With LDA+SOC, we obtain for cubic Fe4 Sc1 Ti1 (F-43m) (remark: doubtful) a mean density of states in a window of roughly ±0.2 eV centred on E_F of 0.969 states/eV per atom, a maximum spin magnetic moment on a single atom of 1.671 μ_B and a max. abs. orbital moment on a single atom of 0.041 μ_B. Calculations on tetragonal As2 Ba1 Cd1 Cu1 (I-4m2) with WC yield a mean density of states in a window of roughly ±0.2 eV centred on E_F of 0.421 states/eV per atom. Calculations on orthorhombic Mo1 O5 W1 (Amm2) with r2SCAN meta-GGA yield a mean density of states in a window of roughly ±0.2 eV centred on E_F of 0.303 states/eV per atom. Calculations on PtMo2S3Se3 (P3m1) with r2SCAN meta-GGA yield a mean density of states in a window of roughly ±0.2 eV centred on E_F of 0.249 states/eV per atom. With r2SCAN meta-GGA, we obtain for rhombohedral Mo3 Si2 V3 (R32) a mean density of states in a window of roughly ±0.2 eV centred on E_F of 0.392 states/eV per atom. Calculations on tetragonal Ba2 O4 Y1 (I4/mmm) with DFT-LDA yield a mean density of states in a window of roughly ±0.2 eV centred on E_F of 1.106 states/eV per atom. With DFT (PBEsol), we obtain for BaSr3AsGe3 (Pmm2) a mean density of states in a window of roughly ±0.2 eV centred on E_F of 0.616 states/eV per atom, a VRH shear modulus G of 24.59 GPa, a Young's modulus E in the Hill approximation of 60.75 GPa, a Poisson's ratio (Voigt–Reuss–Hill average) of 0.235, a longitudinal wave speed c_L in a polycrystal of 3.761 km s⁻¹ and a v_t (polycrystal) of 2.213 km s⁻¹. With DFT (PBEsol), we obtain for Cu3As (P6322) a mean density of states in a window of roughly ±0.2 eV centred on E_F of 0.424 states/eV per atom.